Computed values

monoclinic HfO₂ [P2₁/c, no. 14], Ti in an interstitial position (Tiᵢ), total magnetic moment 1 μB for q = +3 and 0 μB for q = +2 by DD-r²SCAN (remark: the spin is unsure; a lower electronic state was found) -> mass-weighted lattice relaxation ΔQ between the +3 and +2 charge states 2.93 amu^½ Å, max. atomic displacement, +3/+2 0.18 Å